Simulation summary

Calculations on an O atom (bonded to H and C, and to La of the surface) of intact adsorbed acetic acid on bare hexagonal La2O3(0001) (coverage 0.83 per nm²) with r2SCAN on r2SCAN+rVV10 geometries (remark: at best metastable, as a reacted form is lower) yield a Bader charge of O (ground state) of -1.18 e.

With r2SCAN on r2SCAN+rVV10 geometries, we obtain for an O atom (bonded to C and Ti, and to Si of the surface; one of 2 alike) of intact adsorbed Ti(OiPr)4 on NiSi(010) (clean surface, Pnma indexing, b = shortest axis) (areal coverage of 0.44 per square nanometer) (remark: the thin slab distorts; the surface is metastable, as it has a lower form; partly dissociated, with a bond stretched by over 18%) a Bader charge of O (ground state) of -1.37 e, a Bader charge of O (with the core hole, counting its charge) of -0.84 e, an adsorbate's gain of Bader electrons with the core hole (which overstates the charge transfer) of 0.47 and a range of the initial-state O 1s shifts over the like atoms (highest less lowest) of 0.14 eV.